Computed values

Task: estimate the AM05 result for RuCuZn2 (C2/m).
Answer: electronic density of states near the Fermi level (within about 0.4 eV) 0.547 states/eV per atom

Q: What does HSE06 give for orthorhombic TcF₂Cl₂ (Cmmm, #65)?
A: The electronic density of states near the Fermi level (within about 0.4 eV) is 0.349 states/eV per atom.

Task: estimate the r²SCAN+D3(BJ) result for Bi_Sb in monoclinic Cu₂CaSb₂O₄Se₂ (C2/m, #12) (site fraction 1/8).
Answer: electronic density of states near the Fermi level (within about 0.4 eV) 0.349 states/eV per atom

Q: What does r²SCAN+rVV10 give for rhombohedral ZnFeLa₂O₆ (R-3, #148) (remark: doubtful: the cell's symmetry or starting geometry may have kept it from a lower structure)?
A: The electronic density of states near the Fermi level (within about 0.4 eV) is 0.150 states/eV per atom and the spin polarization around the Fermi energy is 96.87 %.

Q: What does r²SCAN+SOC give for Sc2AgGa (Fm-3m)?
A: The electronic density of states near the Fermi level (within about 0.4 eV) is 0.698 states/eV per atom.

Task: estimate the PBEsol+SOC result for Pd_Au (site 3 of 3) in tetragonal Au₃Ni (I4/mmm, #139) (x_Pd = 8.33%) (remark: doubtful).
Answer: electronic density of states near the Fermi level (within about 0.4 eV) 1.034 states/eV per atom and total magnetization of the cell 0.292 Bohr magnetons

Q: What does HSE06 give for P_Te in trigonal In₃SbTe₂ (P-3m1, #164) (site fraction 1/8)?
A: The electronic density of states near the Fermi level (within about 0.4 eV) is 0.264 states/eV per atom.

Task: estimate the r²SCAN+D3(BJ) result for neutral Vac_Ca in hexagonal CuCaAs (P-6m2, #187) (24 atoms/cell).
Answer: electronic density of states near the Fermi level (within about 0.4 eV) 0.251 states/eV per atom

Q: What does LDA give for MgIrO4 (P21/c)?
A: The electronic density of states near the Fermi level (within about 0.4 eV) is 0.652 states/eV per atom.

Q: What does HISS give for orthorhombic Ag₂K₃F₇ (Ccce, #68)?
A: The electronic density of states near the Fermi level (within about 0.4 eV) is 0.196 states/eV per atom.

Q: What does TM give for Ag_Ni in tetragonal Al₂NiIr₂MnTi₂ (P-4m2, #115) (site fraction 1/4)?
A: The electronic density of states near the Fermi level (within about 0.4 eV) is 0.417 states/eV per atom.

Q: What does HSE06 give for neutral Sr_Bi in hexagonal Bi₂PtSr₆ (P-62m, #189) (27 atoms/cell)?
A: The electronic density of states near the Fermi level (within about 0.4 eV) is 0.528 states/eV per atom.

Q: What does HSEsol give for trigonal Ti₂ScSr₃O₉ (P-3m1, #164)?
A: The electronic density of states near the Fermi level (within about 0.4 eV) is 0.332 states/eV per atom.

Q: What does BLYP give for Se_S (3-fold site) in lacunar spinel GaMo₄S₈ (F-43m, #216) (x_Se = 12.5%) (remark: doubtful: the cells may differ in a second way, such as a distortion that only some of them made, so their differences needn't come from the stated change)?
A: The electronic density of states near the Fermi level (within about 0.4 eV) is 0.513 states/eV per atom.

Task: estimate the rVV10 result for neutral Se_Te (site 4 of 4) in trigonal WTaSe₂Te₂ (P3m1, #156) (36 atoms/cell).
Answer: electronic density of states near the Fermi level (within about 0.4 eV) 0.447 states/eV per atom

Task: estimate the HSE06 result for Pd substituting for Cu in Ti3Co2Cu3 (P-62m) (1 in 9).
Answer: electronic density of states near the Fermi level (within about 0.4 eV) 0.378 states/eV per atom

Task: estimate the PBEsol result for triclinic Ag₂Au₅ (P-1, #2).
Answer: electronic density of states near the Fermi level (within about 0.4 eV) 0.282 states/eV per atom

Q: What does PBEsol give for NbMoCN (P-6m2)?
A: The electronic density of states near the Fermi level (within about 0.4 eV) is 0.343 states/eV per atom.

Q: What does r²SCAN+SOC give for trigonal Ga₂AgAu₂Sc (P-3m1, #164)?
A: The electronic density of states near the Fermi level (within about 0.4 eV) is 0.425 states/eV per atom.

Q: What does HSE06 give for a neutral Rh-on-Ga antisite in RhPdGa (I4mm) (27-atom cell)?
A: The electronic density of states near the Fermi level (within about 0.4 eV) is 0.487 states/eV per atom.

Q: What does HSEsol give for neutral Ru_Sc (site 1 of 2) in tetragonal AlGaRu₄Sc₂ (P4/mmm, #123) (32 atoms/cell)?
A: The electronic density of states near the Fermi level (within about 0.4 eV) is 0.777 states/eV per atom.

Task: estimate the PBEsol+SOC result for Co substituting for Cu (site 3 of 4) in AgCu4 (P4/nmm) (12.5% Co).
Answer: electronic density of states near the Fermi level (within about 0.4 eV) 0.497 states/eV per atom, total magnetization of the cell 1.534 Bohr magnetons, largest local spin magnetic moment μ_spin 1.624 Bohr magnetons and largest absolute orbital contribution to an atom's magnetic moment 0.112 Bohr magnetons

Q: What does HISS give for Y substituting for La in LaNi2Al3 (P6/mmm) (1 in 9)?
A: The electronic density of states near the Fermi level (within about 0.4 eV) is 0.452 states/eV per atom.

Q: What does PBEsol give for tetragonal Al₃AgLa₁₂ (P4/mmm, #123)?
A: The electronic density of states near the Fermi level (within about 0.4 eV) is 1.212 states/eV per atom.